With PBE0-D3(BJ), we obtain for the gas-phase reaction Si(NMe2)3(OSiH3) → Si(NMe2)3 + OSiH3 (remark: not checked against measurements) a bond dissociation enthalpy (BDE) at 298 K of 556.4 kJ mol⁻¹ and an entropy of reaction at 298 K and 1 bar of 184 J/(mol K).